Rb2CaCdSb2 in Ibam
functional: r2SCAN+rVV10
ΔE(VB1–VB2): 0.01 eV

Ca-Ni-Ir-Ga compound Ca₂NiIr₃Ga₄ in P-4m2
functional: r2SCAN
minimum iridium–gallium bond distance d_min: 2.44 Å
minimum nickel–gallium bond distance d_min: 2.44 Å
minimum calcium–iridium bond distance d_min: 3.16 Å

ordered ZrTe₀.₅S₁.₅ in C2/m
functional: r2SCAN+rVV10
Zr 4d PDOS per atom integrated over occupied states: 2.7
Te 5s PDOS per atom integrated over occupied states: 1.8
centre of gravity of the occupied Te 5s states with respect to the top of the valence band: -10.90 eV
Te 5p PDOS per atom integrated over occupied states: 4.3
centre of gravity of the occupied Te 5p states with respect to the top of the valence band: -2.31 eV
S 3p PDOS per atom integrated over occupied states: 4.6

cerium uranium oxide (CeU₂O₆) in P-3m1
functional: HSE06
largest magnitude of the magnetisation integrated over one U-centred atomic sphere: 1.44 μB
largest magnitude of the magnetisation integrated over one Ce-centred atomic sphere: 0.66 μB

lead uranium oxide (PbUO₄) in Pbcm
functional: r2SCAN + SOC
valence-band spin-splitting energy: 0.00 meV
coefficient α of the SOC-induced valence-band spin splitting: 0.00 eV Å
spin-orbit-induced spin splitting in the conduction band: 0.00 meV
conduction-band spin-splitting coefficient α: 0.00 eV Å

TaNiPd2 in I4/mmm
functional: r2SCAN
average imaginary part of the interband relative permittivity (800–2500 nm): 17

Na2(IO3)(OH) in Pmn21
functional: r2SCAN
mean atoms-in-molecules (AIM) basin volume for Na: 8.1 Å^3
mean atoms-in-molecules (AIM) basin volume for H: 3.2 Å^3
mean atoms-in-molecules (AIM) basin volume for I: 16.8 Å^3
mean atoms-in-molecules (AIM) basin volume for O: 17.6 Å^3

Sr-La-Au compound SrLa₂Au₂ in P4/mbm
functional: r2SCAN
remark: elastically unstable
elastic constant C11: 51.1 GPa
elastic constant C12: 58.9 GPa
elastic constant C13: 36.6 GPa
elastic constant C33: 64.5 GPa
elastic constant C44: 13.3 GPa
elastic constant C66: 9.4 GPa

KAlSe₂O₈ in P-3
functional: r2SCAN
m_e*: 0.64 m0

lanthanum protactinium selenide (LaPaSe₄) in P4/mmm
functional: HSE06
calculated min. direct gap: 0.97 eV
calculated energy gap including spin-orbit interaction: 0.67 eV
calculated lowest direct energy gap with spin–orbit effects: 0.77 eV

potassium barium neptunium sulfide (K₂BaNp₂S₇) in I4/mmm
functional: r2SCAN+rVV10 shifted to the HSE06 gap
RI at 589 nm (polarization ⊥ c): 2.32
n (E ∥ c, λ = 589 nm): 3.00

Sr2RhPdIn4 in Amm2
functional: r2SCAN
shear modulus G: 27.5 GPa
Young's modulus: 70.7 GPa
lateral contraction ratio ν: 0.28
mass density: 7.18 g/cm^3
B: 50.7 GPa
universal anisotropic index: 0.87

MgCd7O8 in P3m1
functional: r2SCAN
linear pressure coefficient of E_g: 6.1 meV/GPa
calculated derivative of the band gap with respect to ln V: -0.63 eV
B: 104 GPa

americium vanadium oxide (Am₆VO₁₂) in R-3
functional: r2SCAN
modulus of the Am atomic spin moment with SO coupling: 4.92 μB
modulus of the V atomic spin moment with SO coupling: 0.75 μB
net μ_spin (SOC): 34.00 μB per formula unit

lead palladium fluoride (PbPdF₅) in C2/c
functional: r2SCAN shifted to the HSE06 gap
calculated optical absorption onset relative to E_g: 0.05 eV
optical absorption edge at 10 μm⁻¹ (direct transitions only): 3.09 eV
coefficient of direct absorption for 589 nm light: 0.00 per μm
theoretical maximum power conversion efficiency of a 0.5 μm thick solar cell from direct absorption: 3.5 %

lead yttrium gallium chloride (PbYGaCl₆) in P4₂nm
functional: r2SCAN+rVV10
mean atoms-in-molecules (AIM) basin volume for Pb: 24.5 Å^3
mean atoms-in-molecules (AIM) basin volume for Y: 14.1 Å^3
mean atoms-in-molecules (AIM) basin volume for Ga: 23.2 Å^3
mean atoms-in-molecules (AIM) basin volume for Cl: 34.9 Å^3

lanthanum platinum silicide (La₅Pt₂Si₂) in Cmce
functional: r2SCAN
shortest Si–Si distance: 2.49 Å
minimum lanthanum–platinum bond distance d_min: 3.01 Å

antiperovskite Cr₃AsN
functional: r2SCAN
remark: metallic, and in good metals electrons carry most of the heat
bulk/shear modulus ratio: 1.58
longitudinal wave speed c_L: 6.43 km s⁻¹
shear wave velocity: 3.77 km s⁻¹
v_m: 4.18 km s⁻¹
T_D: 545 K
glass limit of κ_lat: 1.5 W m-1 K-1

ordered Ba₀.₅Ca₀.₅Cu in Amm2
functional: r2SCAN
unscreened plasma energy of the conduction electrons: 3.49 eV
smallest eigenvalue of the unscreened plasma frequency tensor: 2.68 eV
lowest bulk plasmon energy: 6.68 eV
LSPR quality factor −ε′/ε″ (λ = 633 nm): 0.91
solar absorptance at zero transmittance: 40 %
daylight transmittance of a 10 nm film: 46 %

yttrium iridium germanide (Y₂Ir₃Ge) in R-3m
functional: r2SCAN
main component V_zz of the EFG tensor at Y: 1.17 ×10²¹ V/m²
quadrupole asymmetry parameter for yttrium: 0.00
main component V_zz of the EFG tensor at Ge: -4.25 ×10²¹ V/m²
quadrupole asymmetry parameter for germanium: 0.00
magnitude of the Ge quadrupole coupling constant: 20.1 MHz
frequency of the uppermost Ge NQR line: 3.36 MHz

C₂H₈Br₃CdN in P2₁/c
functional: r2SCAN+rVV10
E above hull: 58 meV atom⁻¹
cohesion energy: 3.46 eV atom⁻¹
mass density: 3.24 g/cm^3

yttrium ruthenium germanide (Y₄Ru₇Ge₆) in Im-3m
functional: r2SCAN
average Bader charge of Y: 1.71 e
average Bader charge of Ru: -0.62 e
average Bader charge of Ge: -0.42 e

C₁₂H₈Ca₂O₆ in P2₁/c
functional: r2SCAN+rVV10
linear pressure coefficient of E_g: -38.8 meV/GPa
calculated derivative of the band gap with respect to ln V: 1.19 eV
calculated volume deformation potential of the minimum direct band gap: 0.93 eV
B: 30.8 GPa

Ni9Ge2As in P4/mmm
functional: r2SCAN
average volume per atom: 11.1 Å^3/atom